First-principles data

compound; system; method; remark; result
F + Ar system (two neutral atoms in free space); state: lowest found, energy reference: free atoms; scalar-relativistic PBE0; not checked against measurements; "interaction energy ΔE_int at 1.4 Å 5.883 eV; interaction energy ΔE_int at 1.5 Å 3.912 eV; interaction energy ΔE_int at 1.6 Å 2.531 eV; interaction energy ΔE_int at 1.8 Å 0.964 eV; interaction energy ΔE_int at 2 Å 0.313 eV; interaction energy ΔE_int at 2.2 Å 0.073 eV"
an isolated pair of neutral Al and Ni atoms; lowest electronic state found, relative to the separate atoms; scalar-relativistic r2SCAN; not checked against measurements; "interaction energy ΔE_int at 0.5 Å 718.4 eV; interaction energy ΔE_int at 0.6 Å 412.7 eV; interaction energy ΔE_int at 0.7 Å 248.2 eV; interaction energy ΔE_int at 0.8 Å 147.1 eV; interaction energy ΔE_int at 0.9 Å 86.64 eV; interaction energy ΔE_int at 1 Å 51.37 eV"
an isolated pair of neutral Ar and Pd atoms; lowest electronic state found, relative to the separate atoms; scalar-relativistic r2SCAN; not checked against measurements; "interaction energy ΔE_int at 2 Å 0.644 eV; interaction energy ΔE_int at 2.2 Å -0.013 eV; interaction energy ΔE_int at 2.4 Å -0.188 eV"
Rh + Tl system (two neutral atoms in free space); state: lowest found, energy reference: free atoms; scalar-relativistic Hartree-Fock; not checked against measurements; "interaction energy ΔE_int at 0.4 Å 8167.5 eV; interaction energy ΔE_int at 0.45 Å 5696.3 eV; interaction energy ΔE_int at 0.5 Å 4094.2 eV; interaction energy ΔE_int at 0.6 Å 2270.0 eV; interaction energy ΔE_int at 0.7 Å 1313.1 eV; interaction energy ΔE_int at 0.8 Å 774.4 eV"
an isolated pair of neutral Ne and Si atoms; lowest electronic state found, relative to the separate atoms; scalar-relativistic CCSD(T); not checked against measurements; "interaction energy ΔE_int at 0.35 Å 942.4 eV; interaction energy ΔE_int at 0.4 Å 674.0 eV; interaction energy ΔE_int at 0.45 Å 500.7 eV; interaction energy ΔE_int at 0.5 Å 385.7 eV; interaction energy ΔE_int at 0.6 Å 249.9 eV; interaction energy ΔE_int at 0.7 Å 149.1 eV"
Ar + Cu system (two neutral atoms in free space); state: lowest found, energy reference: free atoms; scalar-relativistic r2SCAN; not checked against measurements; "interaction energy ΔE_int at 1.8 Å 1.671 eV; interaction energy ΔE_int at 2 Å 0.638 eV; interaction energy ΔE_int at 2.2 Å 0.256 eV; interaction energy ΔE_int at 2.4 Å 0.110 eV; interaction energy ΔE_int at 2.6 Å 0.048 eV; interaction energy ΔE_int at 2.8 Å 0.017 eV"
Ti + Ir system (two neutral atoms in free space); state: lowest found, energy reference: free atoms; scalar-relativistic MP2; not checked against measurements; interaction energy ΔE_int at 0.9 Å 221.2 eV
Na + Os system (two neutral atoms in free space); state: lowest found, energy reference: free atoms; scalar-relativistic r2SCAN; not checked against measurements; "interaction energy ΔE_int at 0.6 Å 667.0 eV; interaction energy ΔE_int at 0.7 Å 386.5 eV; interaction energy ΔE_int at 0.8 Å 237.7 eV"
an isolated pair of neutral Ru and Pd atoms; lowest electronic state found, relative to the separate atoms; scalar-relativistic LDA; not checked against measurements; "interaction energy ΔE_int at 0.35 Å 8077.9 eV; interaction energy ΔE_int at 0.4 Å 5535.8 eV; interaction energy ΔE_int at 0.45 Å 3930.6 eV; interaction energy ΔE_int at 0.5 Å 2890.1 eV; interaction energy ΔE_int at 0.6 Å 1647.2 eV; interaction energy ΔE_int at 0.7 Å 955.3 eV"
P + Hf system (two neutral atoms in free space); state: lowest found, energy reference: free atoms; scalar-relativistic CCSD(T); "not checked against measurements; lacks spin-orbit coupling, which matters here; less sure, as one determinant describes the pair poorly"; "interaction energy ΔE_int at 1.2 Å 49.17 eV; interaction energy ΔE_int at 1.3 Å 31.77 eV"
B + Y system (two neutral atoms in free space); state: lowest found, energy reference: free atoms; scalar-relativistic Hartree-Fock; not checked against measurements; "interaction energy ΔE_int at 0.4 Å 843.6 eV; interaction energy ΔE_int at 0.45 Å 612.6 eV; interaction energy ΔE_int at 0.5 Å 455.8 eV; interaction energy ΔE_int at 0.6 Å 268.8 eV; interaction energy ΔE_int at 0.7 Å 167.0 eV; interaction energy ΔE_int at 0.8 Å 104.7 eV"
Fe + Sb system (two neutral atoms in free space); state: lowest found, energy reference: free atoms; scalar-relativistic CCSD(T); not checked against measurements; "interaction energy ΔE_int at 1.6 Å 11.38 eV; interaction energy ΔE_int at 1.8 Å 3.872 eV; interaction energy ΔE_int at 2 Å 0.653 eV; interaction energy ΔE_int at 2.2 Å -0.662 eV"